## ordered AlP0.5As0.5 in No. 115, Ge atom occupying a P lattice site, 1-in-8 replacement
DFT-PBE results
lattice constant a: 3.988 Å
lattice constant c: 5.630 Å
mean distance from the doped site to its 4 nearest neighbours: 2.469 Å
change in volume per atom: 1.073 %